Calculations on SrAlH5 (Ama2) with HSE06 yield a calculated band gap of 4.3 eV.